| formula | space group | case | functional | remark | computed bandgap [eV] |
|---|---|---|---|---|---|
| monoclinic SrCaCdTeO<sub>6</sub> | Cm | in the SrCaMgTeO<sub>6</sub> lattice | HSEsol+SOC | - | 4.31 |
| monoclinic MgBeZn<sub>4</sub>Se<sub>2</sub>Te<sub>4</sub> | Cm | - | DD-RSH-CAM | - | 2.85 |
| FeGa2 | Fddd | - | DFT-LDA | doubtful: the gap is so narrow that the bands may be crossed or inverted | 0.11 |
| monoclinic Sc<sub>2</sub>TiC<sub>2</sub> | C2/c | - | PBEsol+DMFT | - | 0.00 |
| K2NiF4-type C2S | - | ε_[110] = +0.8%, uniaxial | B3PW91 | - | 6.44 |
| tetragonal AgHg<sub>2</sub>InTe<sub>4</sub> | I-42m | - | revM11 | - | 4.05 |
| Sr3W2O9 | R-3m | - | PBEsol+D3(BJ) | - | 2.58 |
| triclinic Sc<sub>3</sub>AuO<sub>6</sub> | P-1 | - | DFT-LDA | - | 1.79 |
| trigonal SrAg<sub>2</sub>Te<sub>2</sub> | P-3m1 | - | r2SCANh | - | 1.90 |
| MgPb3SeSTe2 | Pm | - | DFT (PBEsol) | - | 0.50 |
| W2SeSO8 | No. 8 | - | HISS | - | 1.37 |
| trigonal V<sub>6</sub>CN<sub>2</sub> | P-31m | in the Ta<sub>6</sub>CN<sub>2</sub> lattice | MS-PBEl | - | 0.00 |